Simulation summary

Q: What does r²SCAN+rVV10 give for H interstitial inside the layer of free-standing monolayer 1T-ZrSe2 (remark: depends on the cell's size; the same atoms are lower as another defect; not checked against measurements)?
A: The binding energy of the free neutral atom to the sheet (positive if bound) is 0.97 eV.

Q: What does HSE06 give for platinum adatom on free-standing single-layer 1T-ZrS2 (remark: not checked against measurements)?
A: The binding energy of the free neutral atom to the sheet (positive if bound) is 4.18 eV.

Task: estimate the r²SCAN+rVV10 result for an adatom of Au on free-standing monolayer WSi2N4 (remark: not checked against measurements).
Answer: binding energy of the free neutral atom to the sheet (positive if bound) 0.60 eV

Task: estimate the rev-vdW-DF2 result for an adatom of Ni on free-standing monolayer MoS2 (2H) under 4% biaxial tension (remark: not checked against measurements).
Answer: binding energy of the free neutral atom to the sheet (positive if bound) 3.58 eV